{"formula": "Ti5AlSb2", "sg": "C2/c, no. 15", "case": "neutral aluminum vacancy (V_Al), 32-atom cell", "xc": "DFT (r2SCAN)", "density of states within about 0.4 eV of the Fermi level [states/eV per atom]": 0.957}
{"formula": "FrKI2(11-20) slab", "sg": "R-3m, no. 166", "case": "13.0 Å film", "xc": "mBEEF", "ionization energy [eV]": 5.61}